Q: What does r2SCAN+rVV10 give for RbTmO2 (0001) [R-3m] covered by Na (111) [Im-3m] (remark: this method failed a lab check: work of separation)?
A: The work of separation is 0.111 J/m².

Q: What does r2SCAN+rVV10 give for InSe (0001) [P-6m2] covered by CdS (111)A [F-43m]?
A: The work of separation is 0.369 J/m², the shortest distance across is 3.06 Å and the interface dipole is 0.380 eV.

Q: What does r2SCAN+rVV10 give for CuPd (110) deposited on Sr-terminated SrSnO3 (010) (remark: this method failed a lab check: a work of adhesion's change between two substrates)?
A: The work of separation is 1.00 J/m², the work of adhesion (at most twice the metal's surface energy) is 0.999 J/m² and the contact angle is 119 degrees.

Q: What does r2SCAN+rVV10 give for Ca (111) [Fm-3m] covered by Sc5Si3 (0001) [P63/mcm]?
A: The work of separation is 1.68 J/m², the shortest distance across is 2.97 Å and the contact potential is 1.09 eV.